Ru (P6₃/mmc, #194), (0001) cleavage through a layer of substitutional Ta on Ru sites, 5.26 Ta per nm² or 1 per 3 primitive cells of the plane, neutral cell, cut between atomic planes 2.13 Å apart
functional: r2SCAN+rVV10 on r2SCAN geometries
remark: the same calculation in r2SCAN missed its lab check
change in relaxed work of separation per Ta atom (bulk-to-surface segregation energy, negative if embrittling): -0.31 eV
relative change in relaxed cleavage energy compared with the pristine crystal: -4.0 %